Calculated properties

r2SCAN+rVV10 gives a film of orthorhombic GaO₂H (100) on cubic Mg₂Ge (111) a W_sep of 0.850 J m-2, a smallest cross-interface atomic separation of 2.03 Å and an interface dipole potential of -0.143 eV.

r2SCAN+rVV10 gives a film of monoclinic Ag₂SiS₃ (001) on cubic SiC₂N₄ (110), lattice match 2 a W_sep of 0.153 J m-2, a smallest cross-interface atomic separation of 2.19 Å and an interface dipole potential of 0.491 eV.

r2SCAN+rVV10 gives a film of tetragonal MnPt (001) on tetragonal ZnGa₂Se₄ (100) (remark: this method failed a lab check: work of separation) a W_sep of 1.52 J m-2.

r2SCAN+rVV10 predicts that Pt (001)/TiO₂ (110) (brookite structure) (remark: this method failed a lab check: a work of adhesion's change between two substrates) has a W_sep of 1.07 J m-2, an interfacial work of adhesion (bounded above by 2γ of the metal) of 1.07 J m-2 and a contact angle of 125 °.

r2SCAN+rVV10 gives a film of cubic V₃Sn (100) on orthorhombic GeS (001) (remark: this method failed a lab check: work of separation) a W_sep of 2.47 J m-2.

r2SCAN+rVV10 predicts that a film of monoclinic LaNbO₄ (010) on hexagonal ZnO (112̄0) has a W_sep of 1.71 J m-2, a smallest cross-interface atomic separation of 1.95 Å and an interface dipole potential of -0.0777 eV.

r2SCAN+rVV10 gives Fm-3m NbC(100) on Fm-3m Cu(100), fit 3 a W_sep of 2.39 J m-2, a smallest cross-interface atomic separation of 1.99 Å and a CPD of -0.905 eV.

r2SCAN+rVV10 gives Ag (111)/SrO (001) (rock salt structure) (remark: this method failed a lab check: a work of adhesion's change between two substrates) a W_sep of 0.730 J m-2, an interfacial work of adhesion (bounded above by 2γ of the metal) of 0.728 J m-2 and a contact angle of 114 °.

r2SCAN+rVV10 gives a film of cubic V (110) on orthorhombic NiSi (111) a W_sep of 5.06 J m-2, a smallest cross-interface atomic separation of 2.37 Å and a CPD of 0.0976 eV.

r2SCAN+rVV10 gives a film of hexagonal Zr₂InN (0001) on cubic PrH₂ (111) a W_sep of 2.16 J m-2, a smallest cross-interface atomic separation of 2.12 Å and a CPD of 1.78 eV.

r2SCAN+rVV10 predicts that Im-3m Mo(110) on P-4m2 Si3Ge(112) [diamond structure (110)] (remark: this method failed a lab check: work of separation) has a W_sep of 3.86 J m-2.

r2SCAN+rVV10 gives a film of monoclinic Y₂GeO₅ (201̄) on tetragonal HfSiO₄ (100) a W_sep of 1.02 J m-2, a smallest cross-interface atomic separation of 2.09 Å and an interface dipole potential of -1.01 eV.

r2SCAN+rVV10 predicts that a film of cubic V₃Si (110) on orthorhombic BaMgF₄ (010) (remark: this method failed a lab check: work of separation) has a W_sep of 0.777 J m-2.

r2SCAN+rVV10 gives a film of SiC (110) [F4̄3m] on cubic Y₂O₃ (110) a W_sep of 1.85 J m-2, a smallest cross-interface atomic separation of 1.68 Å and an interface dipole potential of 3.08 eV.

r2SCAN+rVV10 predicts that a film of cubic ErAs (100) on cubic HoAs (100) has a W_sep of 1.90 J m-2, a smallest cross-interface atomic separation of 2.87 Å and a CPD of 0.0585 eV.

r2SCAN+rVV10 gives a film of hexagonal Ta₄AlC₃ (0001) on tetragonal AlGaAs₂ (112) [zincblende (110)] (remark: this method failed a lab check: work of separation) a W_sep of 2.62 J m-2.

r2SCAN+rVV10 predicts that a film of orthorhombic LiC (101) on monoclinic In₂Ge₂O₇ (110) has a W_sep of 0.974 J m-2, a smallest cross-interface atomic separation of 1.81 Å and an interface dipole potential of -1.30 eV.

r2SCAN+rVV10 gives a film of cubic Ag (110) on tetragonal TaTe₄ (100) a W_sep of 1.02 J m-2, a smallest cross-interface atomic separation of 2.64 Å and a CPD of -0.631 eV.

r2SCAN+rVV10 gives a film of tetragonal Ca₂ZnN₂ (001) on rhombohedral MgTiO₃ (101̄4) a W_sep of 0.673 J m-2, a smallest cross-interface atomic separation of 2.15 Å and an interface dipole potential of -1.70 eV.

r2SCAN+rVV10 predicts that a film of cubic CrN (100) on cubic MgO (100) has a W_sep of 2.98 J m-2, a smallest cross-interface atomic separation of 2.11 Å and an interface dipole potential of 1.90 eV.

r2SCAN+rVV10 gives a film of orthorhombic PbBr₂ (001) on cubic GaAs (111)A, lattice match 2 a W_sep of 0.406 J m-2, a smallest cross-interface atomic separation of 2.50 Å and an interface dipole potential of 0.264 eV.

r2SCAN+rVV10 gives a film of cubic LaB₆ (111) on W (111) [Im3̄m] a W_sep of 3.00 J m-2, a smallest cross-interface atomic separation of 2.05 Å and a CPD of -0.425 eV.

r2SCAN+rVV10 predicts that a film of cubic TiN (100) on cubic TbTe (100) has a W_sep of 1.19 J m-2, a smallest cross-interface atomic separation of 2.39 Å and a CPD of -0.472 eV.

r2SCAN+rVV10 gives a film of cubic ErAuSn (110) on orthorhombic Sb₂S₃ (100) a W_sep of 1.34 J m-2, a smallest cross-interface atomic separation of 2.56 Å and an interface dipole potential of -0.441 eV.